compound	space group	system	method	remark	result	experiment
FeCo₂Pt	Pmm2, no. 25	-	EAM (force field)	-	lowest optical phonon frequency at Γ (imaginary shown as negative) 97.14 1/cm	-
BiGaPAs	P3m1	-	PBEsol	-	lowest optical phonon frequency at Γ (imaginary shown as negative) 26.85 1/cm	-
CdHgS2	P-4m2	on the lattice of CdHgSe2	MACE-MPA-0 (machine-learned potential)	-	lowest optical phonon frequency at Γ (imaginary shown as negative) 30.79 1/cm	-
YI3	P-31m	on the lattice of BiI3	PBE+D3(BJ)	-	lowest optical phonon frequency at Γ (imaginary shown as negative) 39.29 1/cm; ⟨ε_∞⟩ 4.434; direction-averaged n(0) 2.106; signed birefringence (n_ε − n_ω) -0.133	-
Mg7ZnO8	P2/m	+3% biaxial strain in the (010) plane	PBE	-	lowest optical phonon frequency at Γ (imaginary shown as negative) 113.4 1/cm; ⟨ε_∞⟩ 3.468; direction-averaged n(0) 1.862	-
HfGeO4	Cmmm	-	r2SCAN	-	lowest optical phonon frequency at Γ (imaginary shown as negative) 138.3 1/cm	-
Fe₂Pt₃PdNi₂	Pmm2, no. 25	-	EAM (force field)	-	lowest optical phonon frequency at Γ (imaginary shown as negative) 88.58 1/cm	-
TiNb₃CN₃	P4/mmm, no. 123	-	PET-OMat-S (machine-learned potential)	-	lowest optical phonon frequency at Γ (imaginary shown as negative) -194.7 1/cm	-
BaAl₂PbO₆	P4/mmm, no. 123	-	MACE-MPA-0 (machine-learned potential)	-	lowest optical phonon frequency at Γ (imaginary shown as negative) -67.49 1/cm	-
IrCo₂	P3̄m1, no. 164	-	LDA	not the ground state	lowest optical phonon frequency at Γ (imaginary shown as negative) 111.1 1/cm	-
CdZnTe₂	R3m, no. 160	-1.5% biaxial strain in the (0001) plane	MACE-MPA-0 (machine-learned potential)	-	lowest optical phonon frequency at Γ (imaginary shown as negative) 31.66 1/cm	-
HfZrN2	P4/mmm	-	SevenNet-0 (machine-learned potential)	-	lowest optical phonon frequency at Γ (imaginary shown as negative) -40.43 1/cm	-
alpha-CaF₂	-	-	PBEsol	-	lowest optical phonon frequency at Γ (imaginary shown as negative) 249.0 1/cm; ⟨ε_∞⟩ 2.324; direction-averaged n(0) 1.524; signed birefringence (n_ε − n_ω) 0.000	electronic permittivity = 2.045 (fluorite), refractive index = 1.434 (fluorite, visible light); CaF2 (Fm-3m): size of the birefringence = 0.0025 (evaporated film, from columnar microstructure, optic axis normal to film)
GaBAsP	R3m, no. 160	+1.5% uniaxial strain along [1-100]	r2SCAN+rVV10	-	lowest optical phonon frequency at Γ (imaginary shown as negative) 102.5 1/cm	-
CdZnO2	R3m	+1% biaxial strain in the (0001) plane	PBE	-	lowest optical phonon frequency at Γ (imaginary shown as negative) 63.55 1/cm	-
gamma-TiCu	P4/nmm, no. 129	at 2 GPa	PBE	-	lowest optical phonon frequency at Γ (imaginary shown as negative) 176.7 1/cm	-
InTe	-	two-dimensional crystal	r2SCAN	-	lowest optical phonon frequency at Γ (imaginary shown as negative) 31.50 1/cm	-
rutile SnO₂	P4₂/mnm, no. 136	-	PBEsol	-	lowest optical phonon frequency at Γ (imaginary shown as negative) 104.1 1/cm	-
Pb₂HfTiO₆	P4mm, no. 99	-	SevenNet-l3i5 (machine-learned potential)	-	lowest optical phonon frequency at Γ (imaginary shown as negative) 39.62 1/cm	-
Y₂CdS₄ thiospinel	-	at 1.5 GPa	r2SCAN+D3(BJ)-ATM	-	lowest optical phonon frequency at Γ (imaginary shown as negative) 55.87 1/cm; ⟨ε_∞⟩ 5.591; direction-averaged n(0) 2.365; signed birefringence (n_ε − n_ω) 0.000	-
4H-SiC	-	+2.4% uniaxial strain along [1-100]	MACE-MPA-0 (machine-learned potential)	-	lowest optical phonon frequency at Γ (imaginary shown as negative) 185.7 1/cm	-
BaSeS	Cc, no. 9	-	MACE-MPA-0 (machine-learned potential)	-	lowest optical phonon frequency at Γ (imaginary shown as negative) 41.58 1/cm	-
KCuCl2	P4/mmm	-	SevenNet-l3i5 (machine-learned potential)	-	lowest optical phonon frequency at Γ (imaginary shown as negative) -159.0 1/cm	-
rhombohedral Al₄C₃	-	+1.5% biaxial strain in the (11-20) plane	PBEsol	-	lowest optical phonon frequency at Γ (imaginary shown as negative) 166.6 1/cm; ⟨ε_∞⟩ 8.239; direction-averaged n(0) 2.870	unstrained Al4C3 (hexagonal, R-3m): refractive index = 2.7 (at 589 nm)
NbSiC₂	P3m1, no. 156	-	PET-MAD-S 1.6 (machine-learned potential)	-	lowest optical phonon frequency at Γ (imaginary shown as negative) 107.0 1/cm	-
Ta₃Nb₃Pb₂	Pmm2, no. 25	-	MACE-MPA-0 (machine-learned potential)	-	lowest optical phonon frequency at Γ (imaginary shown as negative) 62.89 1/cm	-
1T-TaSe₂	-	+2% biaxial strain in the (0001) plane	rev-vdW-DF2	-	lowest optical phonon frequency at Γ (imaginary shown as negative) 142.7 1/cm	-
rutile-type NiF₂	-	-	LDA	-	lowest optical phonon frequency at Γ (imaginary shown as negative) 38.49 1/cm	-
WMo	Cmmm	+3% biaxial strain in the (010) plane	LDA	-	lowest optical phonon frequency at Γ (imaginary shown as negative) 114.1 1/cm	-
FeCo₃	C2/m, no. 12	-	MEAM (force field)	-	lowest optical phonon frequency at Γ (imaginary shown as negative) 129.1 1/cm	-
Ge	P6₃/mmc, no. 194	-	WC	-	lowest optical phonon frequency at Γ (imaginary shown as negative) -37.06 1/cm	-
HfIr₃	Pm3̄m, no. 221	-	PET-OMat-S (machine-learned potential)	-	lowest optical phonon frequency at Γ (imaginary shown as negative) 123.5 1/cm	-